Calculated properties

1. Li2TlSbBr6 [R-3, rhombohedral], selenium incorporated on the bromine sublattice (Se_{Br}), 1 out of 18: r²SCAN calculated largest spacing between adjacent energy levels near the Fermi level 2.450 eV, calculated gap between the highest occupied and lowest unoccupied levels 0.000 eV
2. MgZr2Mo [P4/mmm], (110) surface, 9.6 Å film: vdW-DF-cx (remark: doubtful: it includes the strain energy of another functional's geometry) γ_surf 1.9 J/m^2
3. MnFe2Ni3 [Amm2, orthorhombic], (110) facet, thickness t = 4.9 Å: r²SCAN workfunction 4.2 eV
4. AcOCl [P4/nmm, tetragonal], (100) facet, thickness t = 6.3 Å: optPBE-vdW valence band maximum below the vacuum level 5.2 eV
5. Hg3Zn3S4Se2 [Pmm2], neutral H interstitial, 24-atom cell, from the pure elements: HSE06 (remark: doubtful: it includes the strain energy of another functional's geometry) defect formation energy 1.7 eV
6. Sc2RhGeSi [C2/m]: PBEsol lowest zone-center optical phonon frequency (negative if imaginary) 103.1 1/cm
7. TiV2 [I4/mmm, tetragonal], (110) facet, thickness t = 8.6 Å: PET-MAD-S 1.6 (machine-learned potential) γ_surf 2.4 J/m^2
8. Hf2Zr2Zn2In5 [Pm, monoclinic]: PET-OMat-S (machine-learned potential) modulus of rigidity (Hill average) 47.23 GPa, E_VRH 120.1 GPa, Zr4Zn2In5–Hf4Zn2In5 mixing energy (P2/m endmembers as reference) 0.598 meV atom⁻¹, Poisson's ratio (Voigt–Reuss–Hill average) 0.272, polycrystalline longitudinal sound velocity 4.107 km/s, polycrystalline transverse sound velocity 2.300 km/s
9. AgCuSb [I4/mmm, tetragonal], (100) facet, thickness t = 8.3 Å: BEEF-vdW workfunction 4.5 eV
10. ThZrTiO6 [Cm, monoclinic], (010) facet, thickness t = 5.8 Å: HSE06 γ_surf 1.0 J/m^2
11. La5Zn3 [P4/mmm, tetragonal], neutral hydrogen in an interstitial position (H_{i}), 32-atom supercell: r²SCAN+SOC D(E) averaged from about 0.4 eV below to about 0.4 eV above EF 0.982 states/eV per atom
12. FeCoAl [P3m1, trigonal], neutral aluminum antisite on the cobalt site (Al_{Co}) (14-fold site), 36-atom supercell: PBEsol D(E) averaged from about 0.4 eV below to about 0.4 eV above EF 0.649 states/eV per atom, spin polarization near the Fermi level 16.70 %, total magnetization of the cell 24.39 μ_B, highest spin magnetic moment among all atomic sites 2.535 μ_B
13. PtAuGa2 [P-3m1]: PBEsol formation energy per atom -0.4 eV atom⁻¹
14. L12 MnNi3 [Pm-3m], Pt substituting for Ni, 1 in 24: r²SCAN D(E) averaged from about 0.4 eV below to about 0.4 eV above EF 0.661 states/eV per atom, spin polarization near the Fermi level -25.39 %, total magnetization of the cell 43.97 μ_B, highest spin magnetic moment among all atomic sites 3.641 μ_B
15. Na2ScTlCl6 [R3, rhombohedral], neutral scandium antisite on the thallium site (Sc_{Tl}), 40-atom supercell: PBEsol total magnetization of the cell 2 μ_B, highest spin magnetic moment among all atomic sites 0.635 μ_B
16. Sr3InAlSi2 [Imm2, orthorhombic], (010) facet, thickness t = 7.2 Å: r²SCAN mean nearest-neighbour (NN) spacing 2.869 Å, extent of the slab's atomic coordinates along the surface normal 5.544 Å, shortest interatomic contact 2.474 Å
17. Sn3S5Se [P31m, trigonal]: HSE06+D3 calculated electronic band gap 2.3 eV
18. double perovskite La2NiPtO6, neutral lanthanum-site vacancy (V_{La}), 40-atom supercell: r²SCAN total magnetization of the cell 5 μ_B, highest spin magnetic moment among all atomic sites 1.506 μ_B
19. LaPt [Fm-3m]: sX-LDA calculated electronic band gap 0.0 eV [experiment: LaPt (Cmcm): band gap = 0 eV (a metal, no gap)]
20. LaCoGe [P4/nmm], neutral Ge vacancy, 24-atom cell: r²SCAN D(E) averaged from about 0.4 eV below to about 0.4 eV above EF 0.822 states/eV per atom, spin polarization near the Fermi level -0.39 %, total magnetization of the cell 5.028 μ_B, highest spin magnetic moment among all atomic sites 0.780 μ_B
21. Sc2BiSbO8 [Cmmm, orthorhombic], (010) facet, thickness t = 10.4 Å: MS1 (remark: doubtful: it includes the strain energy of another functional's geometry) γ_surf 0.7 J/m^2
22. ordered In0.75Al0.25P0.5As0.5 [P3m1, trigonal], neutral arsenic-site vacancy (V_{As}) (next to 4 In), 32-atom cell, chemical potentials of the pure elements: SCAN+rVV10 (remark: doubtful: it includes the strain energy of another functional's geometry) defect formation energy 2.4 eV
23. VMo2 [I4/mmm], (001) surface, 18.4 Å film: HISS workfunction 3.9 eV
24. InGaAlAs3 [P3m1], Sn substituting for As (next to 1 Al and 3 Ga), 1 in 12: PET-MAD-S 1.6 (machine-learned potential) substitution energy E_sub 1.8 eV